PET-OMAD-S (machine-learned potential) run on Cu4I3Cl (P-43m) finished: formation energy from the elements = -0.27 eV/atom
DFT-PBEsol run on Hf3VN4 (Pm-3m) (remark: not the ground state) finished: formation energy from the elements = -1.66 eV/atom
DFT-PBEsol run on Li2CaGeO4 (lithium calcium germanate) (I-42m) finished: formation energy from the elements = -2.35 eV/atom
DFT-PBEsol run on β-BaCu2S2 finished: formation energy from the elements = -1.01 eV/atom
PET-OMat-S (machine-learned potential) run on Al2PAs (R-3m) finished: formation energy from the elements = -0.27 eV/atom
SevenNet-0 (machine-learned potential) run on NbMo2Al (P4/mmm) (remark: doubtful: it relaxed to a cell whose proportions differ from the given one's by over 8%) finished: formation energy from the elements = -0.21 eV/atom
DFT-PBEsol run on HfAu2In (Fm-3m) finished: formation energy from the elements = -0.44 eV/atom
PET-OMAD-S (machine-learned potential) run on Sc2PC2 (I4/mmm) finished: formation energy from the elements = -0.54 eV/atom
DFT-r2SCAN run on HfTi3N4 (P4/mmm) finished: formation energy from the elements = -1.91 eV/atom
PET-OMat-S (machine-learned potential) run on TiNiSi (F-43m) finished: formation energy from the elements = -0.75 eV/atom
DFT (LDA) run on TiHfCN (P4/mmm) finished: formation energy from the elements = -1.60 eV/atom
DFT-PBEsol run on BGaP2 (R3m) finished: formation energy from the elements = -0.16 eV/atom
SevenNet-0 (machine-learned potential) run on β-nickel monoaluminide finished: formation energy from the elements = -0.67 eV/atom [observed: formation enthalpy -28.3 kcal/mol (CsCl type, 298 K)]
MACE-MPA-0 (machine-learned potential) run on Ni3N (P6322) finished: formation energy from the elements = 0.00 eV/atom
DFT-r2SCAN run on CaAu5 (F-43m) finished: formation energy from the elements = -0.44 eV/atom
LAK run on LiIrIn2 (Fm-3m) (remark: doubtful: it includes the strain energy of another functional's geometry) finished: formation energy from the elements = -0.39 eV/atom
LAK run on CoCuAl3 (P3m1) (remark: doubtful: it includes the strain energy of another functional's geometry) finished: formation energy from the elements = -0.28 eV/atom
PET-OMAD-S (machine-learned potential) run on TiAg2In (Fm-3m) finished: formation energy from the elements = -0.04 eV/atom
DFT-PBEsol run on NbRuPtTi (P4mm) finished: formation energy from the elements = -0.60 eV/atom
DFT-r2SCAN run on β-cristobalite-type germanium oxide (I-42d) finished: formation energy from the elements = -1.77 eV/atom [observed: GeO2 (phase not stated): formation enthalpy -580 kJ/mol (298 K)]
DFT-PBEsol run on Cu3Sn (Pm-3m) finished: formation energy from the elements = 0.02 eV/atom [observed: Cu3Sn (orthorhombic Cu3Ti type, Pmmn): formation enthalpy -32.8 kJ/mol]
SevenNet-l3i5 (machine-learned potential) run on C40 chromium disilicide finished: formation energy from the elements = -0.39 eV/atom [observed: formation enthalpy -100.5 kJ/mol, or -0.3472 eV/atom (hexagonal, 298 K)]
DFT-r2SCAN run on RhIrAl2 (P4/mmm) finished: formation energy from the elements = -1.11 eV/atom
DFT-PBEsol run on HfTiN2 (P4/mmm), 1 + 1 superlattice finished: formation energy from the elements = -1.86 eV/atom